Calculated properties

According to DD-r2SCAN, lanthanum-site nickel in A-La2O3 (spin state with total moment 1 μB for defect charge -2 and 0 μB for defect charge -3) (remark: it has rearranged away from the named sites; a lower electronic state was found; the host also self-traps holes; such values missed their lab check) has a vertical emission energy if radiative (hole capture at charge -3) of 3.95 eV.

According to r²SCAN, a gallium-on-arsenic antisite in zinc blende GaAs (spin state with total moment 0 μB for defect charge 0 and 1 μB for defect charge -1) (remark: the spin is unsure; such energies were too low in their lab check) has a vertical emission energy if radiative (electron capture at charge 0) of 0.60 eV, a vertical photoionization energy (electron release from charge -1) of 0.79 eV, a vertical emission energy if radiative (hole capture at charge -1) of 0.17 eV and a vertical photoionization energy (hole release from charge 0) of 0.36 eV.

At the DD-r2SCAN level, hafnium-site scandium neighboring an oxygen vacancy defect in monoclinic HfO2 (O site type: 3 × Hf at mean 2.08 Å, spin polarization 1 μB at q = +2 and 0 μB at q = +1) (remark: such values missed their lab check) shows a vertical emission energy if radiative (electron capture at charge +2) of 4.32 eV.

At the HISS level, silicon-site scandium neighboring silicon-site vanadium in 4H-SiC (Si(k) and Si(k) sites, total magnetization 1 μ_B (q = +1) and 0 μ_B (q = 0), metastable structure at q = 0) (remark: such values missed their lab check) shows a vertical emission energy if radiative (electron capture at charge +1) of 2.83 eV and a vertical photoionization energy (hole release from charge +1) of 0.85 eV.